Calculated properties

| Formula | Case | Theory | Remark | per-cell infrared absorption intensity for light polarized normal to the surface [km/mol] |
|---|---|---|---|---|
| β-Si3N4(0001) with 6.0 NH2/nm² and 6.0 NH/nm² | band of the N-H stretch of hydrogen-bonded NH2 bonded to Si (one mode per cell) at the reacting site before the step N-HfCl(NH2)2* + NH3 → N-Hf(NH2)3* + HCl (earlier: HfCl4 binds at N-H and loses Cl as HCl, then NH3 replaces the grafted group's Cl with NH2, releasing HCl (twice)), 1.5 nm² cell | DFT (PBEsol) | not checked against measurements | 43 |
| α-cristobalite SiO2(101) slab bearing 4.9 single silanols (≡Si-OH) per square nanometer of surface | band of the symmetric Si-O stretch of O bonded to two Si (mixed with the Si-C stretch of CH2 bonded to C and Si; skeletal bend at Si bonded to C and three O; one mode per cell) at the reacting site after the step O-H* + Si(nPr)(OMe)3 → O-Si(nPr)(OMe)2* + MeOH, 1.6 nm² cell | rev-vdW-DF2 | not checked against measurements; the product may have lower forms; less sure, as it couples to atoms that were held | 2.9 |
| amorphous InGaZnO4 slab bearing 6.9 OH per square nanometer of surface | band of the Ga-O stretch of OH bonded to Ga (one mode per cell) at the reacting site after the step O-SiH2(NHtBu)* + H2O → O-SiH2(OH)* + tBuNH2 (earlier: SiH2(NHtBu)2 binds at O-H and loses NHtBu as tBuNH2), 1.2 nm² cell | DFT (PBEsol) | not checked against measurements; one small patch, and a learned potential made the glass; the product may have lower forms | 6.4 |
| clean α-Al2O3(0001) surface | band of the antisymmetric Al-O stretch of O bonded to three Al and Hf (mixed with the symmetric Hf-O stretch of O bonded to three Al and Hf; Al-O stretch of O bonded to three Al and Hf; one mode per cell) at the reacting site after the step HfCl4 → HfCl3* + Cl*, 1.4 nm² cell | DFT (PBEsol) | not checked against measurements; other bonds also changed, which the equation doesn't show; the product may have lower forms | 39 |